Calculated properties

cadmium-doped ZnO, hexagonal BN-like polymorph with planarity enforced, 8.33% cation-site doping, pinned to the wurtzite polymorph's (0001) surface mesh, biaxial in-plane strain of 0%, cation disorder from a single Zn44Cd4O48 SQS; r2SCAN+rVV10 (remark: not checked against measurements); energy referenced to the wurtzite film 242.2 meV per formula unit